{"formula": "hexagonal ZrMoS4 (zirconium molybdenum sulfide)", "sg": "P-6m2", "case": "(0001)-plane biaxial strain: +3%, cell clamped out of plane", "xc": "rev-vdW-DF2", "remark": "doubtful", "electronic density of states near the Fermi level (within about 0.2 eV) [states/eV per atom]": 0.195}
{"formula": "rhombohedral SrTiO3 (strontium titanium oxide)", "sg": "R3m", "xc": "DFT (PBEsol)", "calculated density [g cm⁻³]": 5.153, "average nearest-neighbour interatomic distance [angstrom]": 2.063, "a [angstrom]": 5.507, "cell parameter along the c axis [angstrom]": 6.753, "average nearest-neighbor distance at the 12-coordinate Sr site [angstrom]": 2.755, "experimental value": "SrTiO3 (Pm-3m): density 5.12 g/cm³ (293 K)"}
{"formula": "orthorhombic RhCo3 intermetallic", "sg": "Cmmm", "xc": "revPBE", "electronic density of states near the Fermi level (within about 0.2 eV) [states/eV per atom]": 1.285, "spin polarization around the Fermi energy [%]": -60.99, "largest on-site spin moment [Bohr magnetons]": 1.842}
{"formula": "trigonal ZrSn3S8 (zirconium tin sulfide)", "sg": "P-3m1", "case": "in the unit cell of ZrSn3Se8", "xc": "DFT (LDA)", "calculated band gap [eV]": 0.76}